DFT results

anatase TiO2 (I41/amd), Ni on Ti's site, charge +1, spin 1/2, about Cs symmetry, nucleus: O with 1 Ni at 1.84 Å and 2 Ti at 1.95 to 1.97 Å, 3.65 Å from the atom with the most spin by DD-PBE0 on HSE06 geometries (remark: a lower, rearranged state exists) => isotropic part of the ¹⁷O hyperfine tensor 6.43 MHz, A_dip(¹⁷O) (A∥ = A_iso + 2A_dip) 3.03 MHz, ¹⁷O CQ -6.99 MHz, local spin population from Voronoi analysis -0.015 electrons
monoclinic ZrO2, Be_Zr, total magnetization (μB): 0 for q = 0, 1 for q = -1, metastable minimum for q = 0 by HSE06 (remark: it has rearranged away from the named sites; the same atoms are lower as another defect; one charge is never the lowest (negative U)) => (0/1−) defect level above the top of the valence band 1.38 eV, (0/1−) defect level below the bottom of the conduction band 3.91 eV
ordinary Si–Si bond with additional Cl in the vicinity of the interface of SiO2 with (001) silicon (model 3), in the silicon, 1.6 Å away from interface 1 by HSE06 (remark: one site in one model; the passivant doesn't stay bonded at the defect; the defect moves or rebonds away from this site; its depth differs with its charge; not checked against measurements) => energy of passivation with Cl2 molecules as the source or sink of atoms (EF midway between the Si VBM and CBM, negative if exothermic) -0.10 eV, reaction energy ΔE of defect + HCl → passivated defect + 1/2 H2 (Fermi level at Si midgap, negative when exothermic) 0.88 eV
SiO2 (nitrided) on SiC (4H polytype, (11-20) plane), added C atom (bonded to 1 N at 1.56 Å and 3 C at 1.63 to 1.71 Å; 2.3 Å into the 4H-SiC from the interface) at C on Si's site (charge 0; 2.3 Å into the 4H-SiC from the interface) in a stack by HSE06 (remark: one small model of the interface) => IAO partial charge on C in the ground state 0.19 e